First-principles data

| Compound | Symmetry | Case | Functional | Remark | Result |
|---|---|---|---|---|---|
| an adlayer of atomic F on Al-terminated Al3Ti(110) | - | 1.4 nm² cell | r²SCAN+rVV10//rev-vdW-DF2 | not checked against measurements; the surface itself rearranges; lies above a mixture of thinner and denser layers in rev-vdW-DF2 | mean reaction energy per adsorbate for forming the adlayer from F<sub>2</sub>(g), at 6.4 nm⁻² -4.56 eV; mean reaction energy per adsorbate for forming the adlayer from F<sub>2</sub>(g), at 8.6 nm⁻² -4.57 eV; mean reaction energy per adsorbate for forming the adlayer from F<sub>2</sub>(g), at 10.7 nm⁻² -4.60 eV |
| AlH(N(CH3)3) adsorbed on Pt(111) | - | - | RPBE//rev-vdW-DF2 | the same calculation in rev-vdW-DF2 missed its lab check; a pose with a barely broken bond is lower; some starts fell apart, so it may be short-lived | E<sub>f</sub> (vs. Al(s), CH<sub>4</sub>(g), NH<sub>3</sub>(g), H<sub>2</sub>(g)) 0.99 eV |
| free-standing (112) slab of tetragonal (P42/nmc) ZrO<sub>2</sub> with 8 cation layers | - | indexed on a 3.6 × 3.6 × 5.2 Å cell, with 4 H2O taken up on each face per 37 Å² cell | r²SCAN+rVV10 | not checked against measurements; it may have no barrier to the lower form; only metastable | E<sub>form</sub> from bulk monoclinic P21/c and free molecular H<sub>2</sub>O at 0 K -118.9 meV per cation; energy relative to the most stable structure found for this film 39 meV per cation |
| anation of [Ga(H<sub>2</sub>O)<sub>6</sub>]³⁺ by HO<sub>2</sub>⁻ in aqueous medium to yield [Ga(HO<sub>2</sub>)(H<sub>2</sub>O)<sub>5</sub>]²⁺ and H<sub>2</sub>O | - | ligand, in any protonation state: peroxide | ωB97M-V/SMD//B3LYP-D4 with 12 explicit outer waters plus a DLPNO-CCSD(T) correction found without them | the same calculation in ωB97M-V/SMD missed its lab check; the method's mean absolute error on like measurements is 2.3 log units | binding constant expressed as log10 K at 25 °C 10.2 |
| *CH<sub>2</sub>OH → *CHOH + *H over Cu(111) | - | - | harmonic transition-state theory on rev-vdW-DF2 | this method missed its lab check on barriers | log10 k<sub>f</sub>(200 °C) in s⁻¹ 5.3; log10 k<sub>f</sub>(300 °C) in s⁻¹ 6.6; log10 k<sub>f</sub>(400 °C) in s⁻¹ 7.6; log₁₀(k_−1/s⁻¹), reverse step, per site with θ = 1 for each reacting adsorbate, T = 300 °C 9.4 |
| amorphous HfO<sub>2</sub> with 6.7×10¹⁴ OH/cm² | - | reaction C4H12NSi* + H2O → C4H13NOSi + H* at a full inhibitor layer of bis(dimethylamino)dimethylsilane (bound by SiMe2(NMe2)2 + H* → SiC4H12N* + C2H7N; 1.7 per nm²), 1.19 nm² cell | r²SCAN+rVV10 | one patch of a glass that a learned potential made | final-state (FS) bond length of the new H–O bond 0.96 angstrom |
| antipolar orthorhombic (Pbca) Hf0.5Zr0.5O2 with Y on 6.25% of the cation sites and compensating vacancies on 1.56% of the O sites | - | clamped to the polar phase's (001) plane at +2% biaxial strain, in its own lowest orientation, one quasi-random Hf15Zr15Y2O63 cell | HSE06 on r²SCAN+rVV10 geometries | not checked against measurements | theoretical energy gap (counting any defect levels) 5.1 eV |
| amorphous indium gallium zinc oxide with an atomic ratio of In:Ga:Zn = 3:1:1 | - | Zn atom (bonded to 5 O at 1.92 to 2.17 Å), defect-free, quenched sample 1 | HSE06 on r²SCAN geometries | such values missed their lab check; a learned potential made the glass | ⁶⁷Zn NQCC (C_Q) 27.7 MHz |
| hydroxylated α-Al<sub>2</sub>O<sub>3</sub>(0001) slab bearing 15.3 bridging OH per square nanometer of surface | - | band of the O-H stretch of weakly hydrogen-bonded OH bonded to two Al (one mode per cell) at the reacting site after the step O-H* + O-HfCl3* → (O)2HfCl2* + HCl (earlier: HfCl4 binds at O-H and loses Cl as HCl), 1.4 nm² cell | rev-vdW-DF2 | the product may have lower forms | mean internuclear distance r of the bonds taking part in the stretch 0.981 angstrom |
| cadmium telluride | F-43m | (110) APB, after sliding sideways from the ideal structure, under 2% compressive biaxial strain in the plane | HSE06 on r²SCAN geometries | not checked against measurements | fault energy per unit area 1051 mJ/m² |
| RuCl2(CO) adsorbed on the Al-terminated RuAl(100) surface | - | - | optB88-vdW//rev-vdW-DF2 | the same calculation in rev-vdW-DF2 missed its lab check | formation energy w.r.t. Ru(s) + CH<sub>4</sub>(g) + H<sub>2</sub>O(g) + HCl(g) + H<sub>2</sub>(g) -1.94 eV |
| Li_i in amorphous Al<sub>2</sub>O<sub>3</sub> | - | charge +1, Fermi level at mid-gap, mean over cells' lowest sites | r²SCAN+rVV10 on r²SCAN geometries | not checked against measurements; a learned potential made the glass | solution energy with bulk lithium as the reference state -2.22 eV; solution energy (atomic Li reference) -3.84 eV |
| Ca/Nb co-substituted GaN in the layered hexagonal phase, kept flat, with cation-site fractions of 4.17% and 2.08%, respectively | - | stress-free, one quasi-random Ga45Ca2NbN48 cell | HSE06 on r²SCAN+rVV10 geometries | not checked against measurements | energy referenced to the wurtzite polymorph 427.4 meV per formula unit |
| hydroxyl-covered anatase TiO<sub>2</sub>(001) with a terminal OH density of 4.7 × 10¹⁴ cm⁻² | - | Ti atom (in C6H15O3Ti; bonded to 3 O, and to 2 O of the surface) of the adsorbed product of the step O-Ti(OiPr)3* + H2O → O-Ti(OH)(OiPr)2* + iPrOH (earlier: Ti(OiPr)4 binds at O-H and loses OiPr as iPrOH), coverage 0.78 per nm² | PBEsol ΔSCF on r²SCAN+rVV10 geometries | its lab check passed, but had no case like this; the real surface's full reconstruction is left out; its calibration, in a metal, may not carry over; the product may have lower forms; less sure for a transition metal in a compound | binding energy E<sub>b</sub> of the titanium 2p3/2 level with respect to the vacuum level of the surface without adsorbates (calibrated to one measured line) 462.64 eV |
| Si substitution for Al at the (112)[1-10] symmetric tilt GB in CuAl<sub>2</sub> (θ phase) | - | one solute atom per 0.83 nm² | r2SCAN meta-GGA | not checked against measurements; the fracture surfaces are metastable | solute-induced change in the work of separation per solute atom in the Rice-Wang model, solute staying where cleavage leaves it (negative = embrittling) -0.23 eV; areal change in separation energy caused by the solute, with no solute rearrangement to other sites on the fracture surface -0.04 J m-2; free-surface segregation energy ΔE<sub>seg</sub>^FS in CuAl<sub>2</sub>, relative to the solute on a substitutional bulk site, with the solute where cleavage leaves it (negative = segregation favored) -0.31 eV |
| clean Ru(0001) surface | - | Cu atom (in C5H7CuO2; bonded to O, and to 3 Ru of the surface) of the adsorbed product of the step Cu(acac)2 → Cu(acac)* + acac*, coverage 0.99 per nm² | r²SCAN ΔSCF on r²SCAN+rVV10 geometries | not checked against measurements; the product may have lower forms; less sure for a transition metal in a compound | core-level Cu 2p3/2 binding-energy shift (relative to Cu bonded to 2 O and 2 C in gaseous Cu(hfac)(vtms), after adding the adsorbate-free surface's work function) -2.52 eV; initial-state part of the Cu 2p3/2 shift (relative to Cu bonded to 2 O and 2 C in gaseous Cu(hfac)(vtms), after adding the adsorbate-free surface's work function) 0.13 eV; final-state (screening) part of the Cu 2p3/2 shift (relative to Cu bonded to 2 O and 2 C in gaseous Cu(hfac)(vtms), after adding the adsorbate-free surface's work function) -2.65 eV |
| titanium disilicide | Fddd | B at the Si position (B<sub>Si</sub>), with a the shortest axis and c the longest | LAK + defect scattering theory | not checked against measurements; another form has nearly the same energy | Tr(Δρ<sub>0</sub>)/(3c) (c → 0) 1.37 μΩ cm per at.% |
| a 2-atom Pd cluster on bare WC(0001), ending in W | - | lowest flat-lying form | r²SCAN+rVV10 | - | smallest Pd-Pd separation within the cluster 2.92 angstrom; nearest-neighbor distance to a surface W atom 2.59 angstrom; cluster net charge from Bader analysis -1.04 e; net Hirshfeld spin moment of the cluster 0.0 μ_B; adhesion energy from a single-point free-cluster reference at the supported geometry (positive if bound) 8.80 eV |
| a-Ga<sub>2</sub>O<sub>3</sub> with interstitial H | - | charge +1, as a hydroxyl whose O is bonded to Ga at 1.88 Å, Ga at 1.96 Å, with the next O 1.91 Å from H | r2SCAN meta-GGA | a learned potential made the glass; this method's wavenumbers just missed their lab check | O-H stretching vibration wavenumber without anharmonic correction 3450 cm^-1; O–H bond length 0.978 angstrom; Bader charge of H 0.60 e |
| α-quartz silicon dioxide | - | As at the Si position complexed with a Si-site vacancy (As<sub>Si</sub>–V<sub>Si</sub>), charge 0, spin 1/2, about C1 symmetry, nucleus: O with 2 Si at 1.67 Å, part of the defect, 2.88 Å from the atom with the most spin | HSE06 hybrid DFT | - | principal component of A(¹⁷O) with the smallest absolute value -0.07 MHz; oxygen-17 hyperfine interaction tensor eigenvalue with the middle absolute value 0.89 MHz; ¹⁷O HFC principal value A<sub>ii</sub> (greatest in magnitude) 0.95 MHz; core-polarization contribution to the ¹⁷O isotropic hyperfine coupling constant -0.03 MHz |
| gas-phase ion-pair formation e⁻ + Rh(CO)(PMe3) → Rh(CO)⁻ + PMe3⁺ + e⁻ | - | - | PBE0-D3(BJ)//ωB97X-D3(BJ) | not checked against measurements | minimum energy thermochemically required for the reaction at 0 K 8.27 eV |
| gas-phase dissociative electron attachment e⁻ + AlCl3(NCMe) → AlCl2(NCMe)⁻ (as loosely held pieces) + Cl | - | NCMe: acetonitrile | ωB97M-V//ωB97X-D3(BJ) | not checked against measurements | minimum energy thermochemically required for the reaction at 0 K 3.30 eV |
| model native oxide of Mo: a-MoO<sub>3</sub>, 4.1 OH nm⁻² | - | reaction Hf(NMe2)4 → Hf(NMe2)3* + NMe2* (Hf(NMe2)4 = tetrakis(dimethylamido)hafnium) at a full inhibitor layer of acetic acid (bound by AcOH + OH* → C2H3O2* + H2O; 4.1 per nm²), 1.46 nm² cell, gas at 10 Pa | transition-state theory on HSE06-D3(BJ)//r²SCAN+rVV10 | not checked against measurements; a lower path may exist; a structure isn't fully relaxed; from a constrained structure, not a true saddle; includes a rearrangement of the surface; one patch of a glass that a learned potential made; other bonds change too; the product can fall back, so it assumes a further step that takes 1 s; the reference layer relaxed to a lower form; with estimated vibrations | log10 of the net rate per site in s⁻¹ at 150 °C, for this reaction in the absence of competing ones -9.3; log10 of the net rate per site in s⁻¹ at 250 °C, for this reaction in the absence of competing ones -9.0; log10 of the net rate per site in s⁻¹ at 350 °C, for this reaction in the absence of competing ones -10.1 |
| O-vacancy defect in an a-Ga-Zn-O film composition of Ga:Zn = 1:2 (atomic) | - | 156-atom sample no. 2, Fermi level at the conduction band minimum, against ½O2 | DD-PBE0 | a learned potential made the glass; not checked against measurements; corrected for the glass's own relaxation | E<sub>f</sub> at the most stable site (q = 0) 3.10 eV |
| InGaZnO4 | P2/m | Ag on Ga's site, Ga and Zn ordered in rows, charge -1, spin 1/2, about Cs symmetry, nucleus: Ga with 5 O at 1.90 to 1.97 Å, 3.08 Å from the atom with the most spin | DD-PBE0 on HSE06 geometries | the isotropic part lacks core polarization | A<sub>iso</sub>(⁶⁹Ga) -30.5 MHz; b(⁶⁹Ga) (axial hf term, A∥ = a + 2b) 0.43 MHz |
| wurtzite AlN with Sc on 41.7% of the cation sites | - | stress-free, one quasi-random Al28Sc20N48 cell, single domain | DFT-LDA | - | 31 component of the piezoelectric stress tensor e -0.90 C m⁻²; 15 component of the piezoelectric stress tensor e -0.20 C m⁻²; effective e<sub>31</sub> of a clamped film -4.72 C m⁻² |
| MnP-type iridium monosilicide | - | - | TASK | not checked against measurements; the lattice has imaginary phonons at 295 K in one or more functionals | ρ₀λ product along a (constant mean free path approximation) 67.0 ×10⁻¹⁶ Ω m²; b-axis ρ₀λ figure of merit in the constant-mean-free-path approximation 8.06 ×10⁻¹⁶ Ω m²; ρ₀λ product along c (constant mean free path approximation) 25.5 ×10⁻¹⁶ Ω m²; direction-averaged ρ₀λ product (constant mean free path approximation) 16.8 ×10⁻¹⁶ Ω m² |
| hexagonal wurtzite AlN containing scandium on 25% of cation sites, arranged as whole columns along [0001] | - | stress-free, Al36Sc12N48 cell, single domain | DFT (PBEsol) | - | piezoelectric coefficient d<sub>33</sub> 16.1 pm/V; piezoelectric coefficient d<sub>31</sub> -6.0 pm/V; piezoelectric coefficient d<sub>15</sub> -2.9 pm/V; clamped-film piezoelectric coefficient d33,f along c 9.72 pm/V |
| SiO<sub>2</sub>/GaN stack with interfaces on the polar GaN faces | - | Ga atom (bonded to 3 N at 1.98 to 2.01 Å; 0.0 Å from the defect's centre; 0.6 Å into the GaN from the interface at the Ga face (0001) of GaN) at a Ga dangling bond (backed by three N) (charge 0; spin moment 1 μB; 0.6 Å into the GaN from the interface at the Ga face (0001) of GaN) in a stack | HSE06 ΔSCF | atoms' shifts narrowly missed their lab check; one small model of the interface; the mean of any spin-split line | Ga 2p BE shift vs. the same atom without the defect 0.13 eV |
| gas-phase electron–Rh(O)H collision process yielding the RhO⁺ fragment ion, a neutral H atom and 2 free electrons | - | - | ωB97M-V//ωB97X-D3(BJ) | not checked against measurements | minimum energy thermochemically required for the reaction at 0 K 11.05 eV |
| monolayer NbOCl<sub>2</sub> in the NbOI<sub>2</sub> structure | - | at +2% strain along the halogen-bridged axis with the other axis held, relaxed from a polar start | r2SCAN meta-GGA | not checked against measurements | theoretical energy gap 1.0 eV |
| cleavage of the Si–N bond in the silicon nitride model cluster SiF<sub>3</sub>-NHSiH<sub>3</sub> by aqueous OH⁻ in the presence of N(CH<sub>3</sub>)<sub>4</sub>⁺ | - | 3 further explicit waters, etchant at 1 mol/L, its parts already together, associative path | ωB97M-V/SMD//B3LYP-D4 | this method missed its lab check | ΔG<sub>PC</sub> relative to isolated reactants (T = 25 °C) -102.8 kJ mol⁻¹ |